1. CO adsorbed on Al-terminated γ-TiAl(110): rev-vdW-DF2 shortest C–Ti bond length between adsorbate and surface 1.96 Å, shortest C–Al bond length between adsorbate and surface 2.16 Å, shortest O–Al bond length between adsorbate and surface 1.90 Å, r(C–O) within the adsorbate 1.33 Å
2. CHCHCHCHCCH adsorbed on N/Ti-terminated TiN(100): rev-vdW-DF2 shortest C–Ti bond length between adsorbate and surface 2.20 Å, longest intra-adsorbate C-C bond length 1.43 Å
3. CH₃C(CH₃)O adsorbed on the Si/Ti termination of Ti₅Si₃(0001): rev-vdW-DF2 (remark: the program warned about an electronic state) shortest C–Ti bond length between adsorbate and surface 2.18 Å, shortest O–Ti bond length between adsorbate and surface 2.05 Å, C-C bond length of the adsorbed species 1.52 Å, r(C–O) within the adsorbate 1.47 Å
4. C2H6 adsorbed on Si/Ti-terminated C54-TiSi2(131) (axes a < b < c): rev-vdW-DF2 shortest C–Ti bond length between adsorbate and surface 2.58 Å, shortest H–Ti bond length between adsorbate and surface 2.15 Å, longest carbon-hydrogen bond length in the adsorbate 1.12 Å, C-C bond length of the adsorbed species 1.52 Å
5. Cp adsorbed on Si-terminated TiSi(210) (axes b < c < a): rev-vdW-DF2 shortest C–Ti bond length between adsorbate and surface 2.38 Å, longest intra-adsorbate C-C bond length 1.43 Å
6. Ga(CH3)3 on the clean Ti (0001) face, adsorbed without dissociation, 0.84/nm²: rev-vdW-DF2 (remark: the program warned about an electronic state; at best metastable, as a reacted form is lower in r2SCAN+rVV10) shortest bond from adsorbate C to surface Ti 2.09 Å
7. Al-terminated Al₃Ti(110) with an adsorbed C atom: rev-vdW-DF2 shortest C–Ti bond length between adsorbate and surface 1.96 Å, shortest C–Al bond length between adsorbate and surface 2.02 Å